Relaxed structures from a DFT study of Zr(NEtMe)4 adsorbed on fluorinated bixbyite Y2O3(111), with 3.1 bridging F per nm²

They can include metastable forms and reference structures, such as a clean host or a free molecule. Learned potentials proposed many of the starting structures, and made any amorphous part.

A slab (C12F12H32N4O66Y48Zr), relaxed in r2SCAN+rVV10 with the first 43 atoms held:
175
Lattice="14.9658 0 0 -7.4829 12.9608 0 0 0 33" pbc="T T F"
F 4.047 0.017 5.001
F 12.923 3.493 5
F 5.474 9.456 5.006
F 0.049 6.609 5.212
F -1.782 9.61 5.212
F 1.732 9.696 5.212
O 3.622 6.319 5.573
O -3.82 6.661 5.574
O 0.197 12.935 5.573
O 10.936 0.109 5.799
O 9.258 3.16 5.781
O 2.113 3.43 5.799
O 5.593 3.358 5.781
O 7.597 6.435 5.781
O 9.4 9.412 5.8
Y -1.974 5.538 6.064
Y 3.67 8.479 6.064
Y -1.698 11.896 6.064
Y 3.773 2.04 6.223
Y 7.346 2.067 6.154
Y 11.31 2.242 6.223
Y 9.499 5.325 6.154
Y 5.602 5.561 6.154
Y 7.366 8.671 6.223
Y 0 8.637 6.348
Y 1.764 5.469 6.401
Y -3.626 8.694 6.401
Y 1.86 11.75 6.401
Y 0.272 2.369 6.498
Y -5.563 11.536 6.499
Y 5.291 12.004 6.497
O 1.866 0.789 6.745
O 13.347 1.215 6.743
O 7.237 10.947 6.746
O 5.519 0.789 7.097
O 11.52 4.381 7.097
O -0.263 4.499 7.071
O 5.409 7.783 7.095
O 3.713 10.479 7.072
O -3.451 10.934 7.072
O -1.658 7.551 7.281
O 1.77 7.746 7.28
O -0.112 10.617 7.281
O 7.596 2.303 8.318
O 5.699 5.217 8.311
O 9.165 5.384 8.305
O 11.022 1.935 8.482
O 3.657 2.437 8.467
O 7.762 8.582 8.453
O 2.051 5.153 8.618
O -4.039 8.607 8.607
O 1.996 12.157 8.634
O 0.25 2.147 8.707
O -5.757 11.669 8.711
O 5.501 12.098 8.708
Y 2.114 0.938 9.075
Y 13.096 1.362 9.077
Y 7.232 10.655 9.089
Y 5.644 1.335 9.206
Y 10.969 4.184 9.194
Y 5.828 7.401 9.183
Y 0.015 4.33 9.282
Y -3.745 10.788 9.281
Y 3.731 10.793 9.282
Y 7.485 4.3 9.384
Y 9.333 7.296 9.447
Y 9.122 1.217 9.542
Y 3.981 4.42 9.484
Y 1.867 7.301 9.506
Y -2.114 7.681 9.5
Y 0.222 10.952 9.521
O -0.23 6.491 9.877
O 1.971 9.529 9.889
O -1.757 9.904 9.877
O 4.01 0.012 9.954
O 12.95 3.487 9.963
O 5.487 9.45 9.989
O 7.205 0.059 10.207
O 11.305 6.196 10.171
O 3.916 6.697 10.16
O 7.408 6.344 10.348
O 5.816 3.202 10.443
O 9.267 3.381 10.437
O 13.202 0.862 11.3
O 1.63 1.109 11.31
O 7.606 10.983 11.327
O 0.289 4.146 11.5
O 9.46 7.851 11.548
O -4.081 10.654 11.48
O 3.807 11.149 11.471
O 3.44 4.265 11.587
O 9.478 0.843 11.696
O 1.619 7.479 11.837
O -1.852 7.8 11.82
O 0.183 10.622 11.856
Y -1.722 3.175 12.148
Y -0.223 6.265 12.113
Y 2.192 9.676 12.133
Y -1.999 10.004 12.101
Y -3.908 12.906 12.136
Y 5.628 9.858 12.187
Y 7.48 12.959 12.245
Y 3.624 6.451 12.374
Y -3.746 6.589 12.384
Y 11.339 0.138 12.511
Y 7.642 6.6 12.489
Y 9.176 9.726 12.537
Y 0.083 12.793 12.53
Y 1.944 3.092 12.554
Y 5.39 3.396 12.631
Y 9.42 3.062 12.652
O 5.681 5.59 12.743
O -1.991 12.144 12.665
O -2.078 5.198 12.818
O 4.013 8.58 12.825
O 9.388 5.294 12.908
O 11.426 2.319 12.965
O 3.772 1.948 13.072
O 7.289 8.691 13.065
O 7.338 2.2 13.202
F -0.06 2.031 13.397
F 5.747 11.909 13.406
F -5.701 11.994 13.396
F -3.89 8.75 13.537
F 2.134 11.743 13.5
F 1.89 5.212 13.57
H -0.01 10.283 14.441
H 9.957 0.758 14.715
H 7.372 4.88 14.764
H -2.418 12.207 14.869
H 5.389 6.419 14.988
H 5.163 0.954 15.053
N -0.422 12.94 15.091
H 12.114 1.986 15.241
N 5.759 3.606 15.169
N 9.382 2.713 15.27
H 11.046 4.035 15.345
C 5.629 0.014 15.404
Zr 7.34 2.115 15.365
H 3.824 4.429 15.504
H 9.471 4.784 15.513
C -0.238 10.478 15.496
C 10.052 1.426 15.586
C 6.627 4.734 15.563
H 3.95 2.68 15.664
H -1.31 10.34 15.653
H 1.299 11.94 15.721
C 10.052 3.904 15.789
C 5.957 6.073 15.85
C 4.475 3.617 15.861
C 0.221 11.886 15.875
C 11.516 1.487 16.002
H 11.891 0.469 16.138
H 6.723 6.822 16.067
H 0.284 9.73 16.097
H 9.514 0.89 16.386
H 7.203 4.465 16.473
H -2.031 12.872 16.482
H 5.303 6.012 16.719
H 11.641 2.011 16.95
H 4.57 3.737 16.947
H 10.164 3.898 16.88
H 0.029 12.049 16.949
N 7.235 2.068 17.499
H 5.167 1.654 17.6
H 9.286 2.23 17.872
C 6.021 1.822 18.256
C 8.344 2.27 18.421
H 8.305 4.438 18.509
H 6.121 0.934 18.902
H 5.748 2.661 18.912
H 8.38 1.438 19.147
C 8.31 3.589 19.196
H 7.431 3.667 19.836
H 9.191 3.676 19.836

A slab (C12F12H32N4O66Y48Zr), relaxed in r2SCAN+rVV10 with the first 43 atoms held:
175
Lattice="14.9658 0 0 -7.4829 12.9608 0 0 0 33" pbc="T T F"
F 4.047 0.017 5.001
F 12.923 3.493 5
F 5.474 9.456 5.006
F 0.049 6.609 5.212
F -1.782 9.61 5.212
F 1.732 9.696 5.212
O 3.622 6.319 5.573
O -3.82 6.661 5.574
O 0.197 12.935 5.573
O 10.936 0.109 5.799
O 9.258 3.16 5.781
O 2.113 3.43 5.799
O 5.593 3.358 5.781
O 7.597 6.435 5.781
O 9.4 9.412 5.8
Y -1.974 5.538 6.064
Y 3.67 8.479 6.064
Y -1.698 11.896 6.064
Y 3.773 2.04 6.223
Y 7.346 2.067 6.154
Y 11.31 2.242 6.223
Y 9.499 5.325 6.154
Y 5.602 5.561 6.154
Y 7.366 8.671 6.223
Y 0 8.637 6.348
Y 1.764 5.469 6.401
Y -3.626 8.694 6.401
Y 1.86 11.75 6.401
Y 0.272 2.369 6.498
Y -5.563 11.536 6.499
Y 5.291 12.004 6.497
O 1.866 0.789 6.745
O 13.347 1.215 6.743
O 7.237 10.947 6.746
O 5.519 0.789 7.097
O 11.52 4.381 7.097
O -0.263 4.499 7.071
O 5.409 7.783 7.095
O 3.713 10.479 7.072
O -3.451 10.934 7.072
O -1.658 7.551 7.281
O 1.77 7.746 7.28
O -0.112 10.617 7.281
O 7.572 2.327 8.29
O 5.686 5.236 8.304
O 9.171 5.405 8.291
O 11.04 1.953 8.45
O 3.647 2.433 8.467
O 7.752 8.597 8.463
O 2.053 5.151 8.624
O -4.027 8.62 8.613
O 2.006 12.146 8.616
O 0.25 2.144 8.712
O -5.761 11.662 8.725
O 5.483 12.093 8.727
Y 2.116 0.932 9.084
Y 13.095 1.367 9.086
Y 7.219 10.657 9.102
Y 5.625 1.336 9.181
Y 10.992 4.218 9.185
Y 5.823 7.41 9.195
Y 0.005 4.33 9.289
Y 7.478 4.32 9.336
Y -3.742 10.785 9.296
Y 3.707 10.785 9.323
Y 9.146 1.236 9.426
Y 9.341 7.31 9.434
Y 3.977 4.437 9.492
Y 1.91 7.277 9.532
Y -2.091 7.7 9.516
Y 0.244 10.947 9.502
O -0.216 6.495 9.895
O 1.949 9.496 9.886
O -1.738 9.929 9.879
O 4.023 0.001 9.982
O 12.937 3.484 9.981
O 5.457 9.458 10.043
O 7.211 0.075 10.149
O 11.327 6.221 10.167
O 3.967 6.693 10.226
O 7.412 6.337 10.329
O 5.783 3.215 10.371
O 9.271 3.413 10.361
O 13.19 0.886 11.308
O 1.641 1.085 11.308
O 7.566 10.97 11.348
O 9.573 0.878 11.499
O 0.269 4.108 11.491
O 9.453 7.849 11.525
O -4.04 10.632 11.53
O 3.441 4.266 11.602
O 3.709 11.078 11.582
O 1.704 7.4 11.84
O 0.227 10.7 11.829
O -1.826 7.845 11.858
Y -0.201 6.235 12.126
Y -1.919 10.067 12.107
Y 14.958 0.005 12.24
Y -1.755 3.166 12.183
Y 2.078 9.58 12.194
Y 5.6 9.901 12.231
Y -3.879 12.885 12.185
Y 7.594 0.001 12.369
Y -3.735 6.609 12.4
Y 11.302 0.173 12.529
Y 1.94 3.051 12.529
Y 9.378 3.073 12.509
Y 5.463 3.285 12.516
Y 3.671 6.326 12.529
Y 7.666 6.548 12.465
Y 9.166 9.698 12.539
O 5.765 5.447 12.746
O -2.069 5.208 12.803
O -1.928 12.203 12.787
O 7.377 2.209 12.888
O 9.423 5.277 12.875
O 3.792 1.936 13.027
O 11.366 2.32 13.05
O 7.238 8.64 13.006
O 3.966 8.611 13.159
F -0.058 2.021 13.396
F -5.714 11.979 13.39
F 5.75 11.954 13.358
F 1.792 5.121 13.544
F -4.064 8.621 13.628
F 1.986 12.296 13.617
H -1.156 9.12 14.194
H 0.031 7.511 14.271
H 1.667 6.97 14.591
H 3.756 3.843 14.744
H 5.977 7.507 14.739
N 1.438 9.079 14.671
H 0.711 11.03 14.707
C 0.931 7.724 14.878
H -1.584 10.645 15.032
H 6.114 5.814 15.136
N 4.123 6.586 15.133
H 6.727 9.219 15.141
C -0.975 9.74 15.08
C 0.508 10.092 15.22
Zr 3.527 8.688 15.298
C 5.559 6.726 15.383
H 6.884 10.95 15.409
H 2.633 11.803 15.645
N 4.931 10.205 15.697
C 4.04 4.158 15.753
C 6.373 10.039 15.761
H 5.123 4.051 15.856
H 0.63 7.51 15.908
H -1.345 9.128 15.905
H 5.115 12.275 15.901
H 2.476 5.596 15.952
C 3.564 5.577 16.038
H 0.71 10.284 16.28
H 3.579 3.449 16.444
H 5.783 6.972 16.435
C 4.624 11.436 16.424
C 3.152 11.75 16.603
H 6.717 9.875 16.797
H 3.8 5.829 17.083
H 3.042 12.723 17.086
H 2.665 11.001 17.229
N 2.884 8.486 17.311
H 5.103 11.393 17.417
H 0.812 8.691 17.462
H 4.963 8.644 17.67
H 1.235 6.276 17.906
C 1.661 8.399 18.084
C 4.028 8.476 18.212
C 1.364 7.026 18.688
H 4.145 7.529 18.758
H 1.695 9.139 18.904
H 3.949 9.277 18.966
H 2.17 6.69 19.342
H 0.448 7.061 19.283

A slab (C12F12H32N4O66Y48Zr), relaxed in r2SCAN+rVV10 with the first 43 atoms held:
175
Lattice="14.9658 0 0 -7.4829 12.9608 0 0 0 33" pbc="T T F"
F 4.047 0.017 5.001
F 12.923 3.493 5
F 5.474 9.456 5.006
F 0.049 6.609 5.212
F -1.782 9.61 5.212
F 1.732 9.696 5.212
O 3.622 6.319 5.573
O -3.82 6.661 5.574
O 0.197 12.935 5.573
O 10.936 0.109 5.799
O 9.258 3.16 5.781
O 2.113 3.43 5.799
O 5.593 3.358 5.781
O 7.597 6.435 5.781
O 9.4 9.412 5.8
Y -1.974 5.538 6.064
Y 3.67 8.479 6.064
Y -1.698 11.896 6.064
Y 3.773 2.04 6.223
Y 7.346 2.067 6.154
Y 11.31 2.242 6.223
Y 9.499 5.325 6.154
Y 5.602 5.561 6.154
Y 7.366 8.671 6.223
Y 0 8.637 6.348
Y 1.764 5.469 6.401
Y -3.626 8.694 6.401
Y 1.86 11.75 6.401
Y 0.272 2.369 6.498
Y -5.563 11.536 6.499
Y 5.291 12.004 6.497
O 1.866 0.789 6.745
O 13.347 1.215 6.743
O 7.237 10.947 6.746
O 5.519 0.789 7.097
O 11.52 4.381 7.097
O -0.263 4.499 7.071
O 5.409 7.783 7.095
O 3.713 10.479 7.072
O -3.451 10.934 7.072
O -1.658 7.551 7.281
O 1.77 7.746 7.28
O -0.112 10.617 7.281
O 7.577 2.325 8.296
O 5.706 5.237 8.302
O 9.166 5.431 8.308
O 11.036 1.945 8.45
O 3.657 2.429 8.457
O 7.762 8.584 8.47
O 2.047 5.145 8.612
O -4.043 8.617 8.631
O 2 12.141 8.615
O 0.247 2.14 8.711
O -5.75 11.668 8.724
O 5.5 12.101 8.72
Y 2.121 0.934 9.083
Y 13.091 1.368 9.081
Y 7.239 10.655 9.101
Y 5.638 1.34 9.183
Y 10.984 4.214 9.181
Y 5.829 7.415 9.185
Y 0.008 4.32 9.292
Y 7.488 4.328 9.347
Y -3.735 10.782 9.323
Y 3.731 10.804 9.298
Y 9.143 1.221 9.438
Y 3.98 4.424 9.458
Y 1.881 7.27 9.498
Y 9.336 7.321 9.513
Y -2.114 7.694 9.521
Y 0.228 10.933 9.515
O -0.227 6.483 9.865
O 1.98 9.499 9.875
O -1.739 9.914 9.901
O 4.032 0.014 9.979
O 12.937 3.486 9.983
O 5.476 9.464 9.999
O 7.208 0.057 10.164
O 11.294 6.201 10.18
O 3.941 6.681 10.172
O 9.274 3.383 10.35
O 5.796 3.228 10.379
O 7.384 6.347 10.39
O 13.167 0.89 11.309
O 1.645 1.129 11.299
O 7.601 10.977 11.346
O 9.559 0.851 11.528
O 0.276 4.131 11.51
O 3.744 11.121 11.531
O 3.451 4.257 11.554
O 9.457 7.868 11.642
O -4.046 10.672 11.557
O 1.649 7.422 11.814
O -1.846 7.786 11.801
O 0.242 10.651 11.855
Y -0.23 6.26 12.097
Y 2.181 9.592 12.094
Y -0.014 0.022 12.211
Y -1.753 3.152 12.18
Y 5.613 9.86 12.202
Y -1.921 10.013 12.19
Y -3.859 12.912 12.169
Y 3.656 6.399 12.4
Y -3.749 6.53 12.417
Y 0.112 12.915 12.393
Y 11.3 0.157 12.547
Y 9.353 3.034 12.494
Y 1.961 3.09 12.541
Y 5.459 3.318 12.528
Y 7.633 6.588 12.53
Y 9.154 9.782 12.647
O -2.061 5.181 12.825
O 9.37 5.227 12.814
O 4.019 8.54 12.826
O -1.93 12.184 12.806
O 7.354 2.18 12.894
O 5.708 5.487 12.907
O 3.803 1.97 13.072
O 11.358 2.318 13.064
O 7.266 8.695 13.097
F -5.732 12.105 13.332
F -0.06 2.027 13.395
F -3.745 8.744 13.41
F 5.743 11.918 13.385
F 1.939 5.19 13.59
F 2.012 12.16 13.635
H 0.127 8.316 13.859
H -1.17 7.324 14.532
H 0.209 10.726 14.618
C -0.53 8.197 14.751
H -3.378 11.351 14.759
H 9.059 5.924 14.947
N -1.399 9.366 14.88
H 11.173 4.604 15.047
H 9.127 7.69 15.028
H 7.267 10.554 15.086
H -1.467 5.367 15.213
N 10.991 6.684 15.325
C -0.635 10.54 15.3
H -1.265 11.429 15.278
N -4.964 10.085 15.411
H -4.757 12.216 15.391
C 9.531 6.767 15.469
C -4.163 11.309 15.528
Zr -3.34 8.679 15.552
C 11.427 5.366 15.798
H 0.838 6.893 15.79
H 8.026 11.995 15.788
C 0.364 7.865 15.942
C 7.732 10.963 15.986
C -2.062 5.279 16.122
H 1.155 8.605 16.069
H -0.208 10.44 16.305
C 8.92 10.105 16.402
H 9.209 6.736 16.522
H -3.678 11.396 16.517
H -1.839 4.306 16.565
H 8.567 9.083 16.564
H 10.848 5.111 16.7
H -1.767 6.051 16.836
H 6.974 10.976 16.773
H -0.223 7.829 16.863
H -5.656 10.452 17.373
N -3.092 8.647 17.613
H -1.892 10.35 17.573
H 10.903 6.823 17.973
C -2.307 9.657 18.311
C -3.613 7.648 18.525
H -1.44 9.177 18.798
H -3.943 10.947 18.918
H -2.812 7.227 19.153
H -4.378 8.047 19.202
C -3.068 10.465 19.358
H -2.423 11.242 19.774
H -3.407 9.841 20.186

The free adsorbate (C12H32N4Zr), relaxed in r2SCAN+rVV10:
49
C12H32N4Zr
Zr -0.489 0.063 0.102
C -1.416 3.271 -1.94
C -1.708 2.733 -0.542
N -2.012 1.313 -0.493
C -3.312 0.972 -1.026
H -0.571 2.731 -2.374
H -2.275 3.153 -2.602
H -1.167 4.334 -1.904
H -2.533 3.305 -0.087
H -0.832 2.925 0.094
H -3.497 -0.099 -0.91
H -4.114 1.505 -0.493
H -3.419 1.209 -2.094
C 3.218 -0.641 -1.508
C 1.941 0.115 -1.872
N 1.281 0.746 -0.743
C 1.973 1.925 -0.269
H 2.995 -1.426 -0.783
H 3.966 0.022 -1.07
H 3.662 -1.103 -2.392
H 2.173 0.871 -2.641
H 1.245 -0.591 -2.339
H 2.999 1.718 0.068
H 1.446 2.36 0.585
H 2.037 2.701 -1.05
C 1.971 0.043 3.187
C 0.735 -0.651 2.62
N -0.303 0.242 2.134
C -0.935 1.046 3.152
H 1.722 0.64 4.065
H 2.411 0.702 2.437
H 2.721 -0.69 3.486
H 1.059 -1.295 1.783
H 0.321 -1.341 3.375
H -1.768 1.601 2.717
H -0.252 1.777 3.608
H -1.334 0.424 3.967
C 0.197 -4.095 -0.103
C -0.928 -3.125 0.249
N -0.877 -1.87 -0.474
C -1.18 -1.983 -1.887
H 0.125 -5.003 0.498
H 1.169 -3.633 0.085
H 0.161 -4.389 -1.153
H -0.888 -2.903 1.32
H -1.898 -3.618 0.07
H -2.162 -2.449 -2.056
H -0.434 -2.559 -2.45
H -1.222 -0.986 -2.349
